- ZrTaCoSi2 in I-4m2, (100) surface, 3.8 Å film: DFT (PBEsol) total magnetic moment per atom 0.00 Bohr magnetons per atom
- Na4AgCuP2 in C2/m, Zn substituting for Cu, 1 in 4: r2SCAN meta-GGA calculated largest spacing between adjacent energy levels near the Fermi level 0.735 eV, calculated energy of the lowest unoccupied state relative to the highest occupied state 0.000 eV
- Cs2KI3 (cesium potassium iodide) in P-3m1, (10-10) face, 13.6 Å film: DFT (PBEsol) electron affinity (EA) 2.28 eV
- SrTiSb2 (strontium titanium antimonide) in R-3m: r2SCAN meta-GGA calculated energy band gap 0.00 eV